DFT results

DFT-r2SCAN predicts that Zn2Ga intermetallic (Cmcm, #63) has an energy of formation of 0.10 eV per atom. r²SCAN+rVV10 gives C2H6ClN3OS (P21/c, #14) an energy of formation of -0.36 eV per atom. r²SCAN+rVV10 gives C9H10ClN3O5Ru (P-1) an energy of formation of -0.40 eV per atom. DFT-r2SCAN predicts that La2ScNi2 (P4/mbm) has an energy of formation of -0.19 eV per atom. DFT-r2SCAN predicts that LaIrP (lanthanum iridium phosphide) (P213, #198) has an energy of formation of -1.36 eV per atom. r²SCAN+rVV10 gives C11H21NO7 (P21, #4) an energy of formation of -0.48 eV per atom. r²SCAN+rVV10 gives Sr2Rh2GeSi (P4mm) an energy of formation of -0.79 eV per atom. DFT-r2SCAN gives V2Mn4Zn3C3 (C2/c) an energy of formation of -0.19 eV per atom. DFT-r2SCAN predicts that Mg3Ni2Ge2 (Pbcm) has an energy of formation of -0.35 eV per atom. r²SCAN+rVV10 predicts that Cs2Rb3NaCl6 (cesium rubidium sodium chloride) (C2/m, #12) has an energy of formation of -2.22 eV per atom. DFT-r2SCAN predicts that LaAsO3 (P21/m) has an energy of formation of -2.66 eV per atom. DFT-r2SCAN predicts that Cd(SH)Cl (Pmn21, #31) has an energy of formation of -0.80 eV per atom. DFT-r2SCAN predicts that CrRh5Cu2 intermetallic (I4/mmm, #139) has an energy of formation of -0.04 eV per atom. DFT-r2SCAN gives Pb2BiSbO8 (Cmmm) an energy of formation of -1.18 eV per atom. DFT-r2SCAN gives NbAuIn2 intermetallic (P4/mmm, #123) an energy of formation of -0.14 eV per atom. r²SCAN+rVV10 predicts that Cs2EuI4 (I4/mmm) has an energy of formation of -1.79 eV per atom. DFT-r2SCAN gives Li7Nb8O24 (lithium niobium oxide) (P1, #1) an energy of formation of -2.73 eV per atom. r²SCAN+rVV10 gives K2UGeS4 (P2/m, #10) an energy of formation of -1.34 eV per atom. DFT-r2SCAN gives MoP2O6(P2O7) (P212121, #19) an energy of formation of -2.06 eV per atom. r²SCAN+rVV10 gives RbTlIn2I6 (rubidium thallium indium iodide) (R3, #146) an energy of formation of -0.81 eV per atom. DFT-r2SCAN gives Rb2SrP4O12 (I-4, #82) an energy of formation of -2.60 eV per atom. DFT-r2SCAN gives La2PdAu3Al4 intermetallic (P-4m2, #115) an energy of formation of -0.85 eV per atom. r²SCAN+rVV10 gives La2ZnTe (lanthanum zinc telluride) (Cmcm, #63) an energy of formation of -1.01 eV per atom. r²SCAN+rVV10 gives PbGeTe2 (R-3m, #166) an energy of formation of -0.23 eV per atom. DFT-r2SCAN gives GaTc3O12 (R3c) an energy of formation of -1.52 eV per atom. DFT-r2SCAN predicts that FeNi4Cu intermetallic (Pmmm, #47) has an energy of formation of 0.00 eV per atom. DFT-r2SCAN gives Na2Li2ZnTeO6 (C2) an energy of formation of -1.78 eV per atom. r²SCAN+U gives MgMnGaO4 (magnesium manganese gallium oxide) (P4122, #91) an energy of formation of -2.37 eV per atom. DFT-r2SCAN predicts that K3CdZn2F9 (potassium cadmium zinc fluoride) (P-3m1, #164) has an energy of formation of -2.78 eV per atom. DFT-r2SCAN predicts that Y3ScAu4 intermetallic (P4/mmm, #123) has an energy of formation of -0.89 eV per atom. DFT-r2SCAN gives Hf3Ni2Pd2P4 (hafnium nickel palladium phosphide) (Pm, #6) an energy of formation of -1.02 eV per atom. r²SCAN+U+rVV10 predicts that RbTl2TiBr6 (rubidium thallium titanium bromide) (P-1, #2) has an energy of formation of -1.33 eV per atom.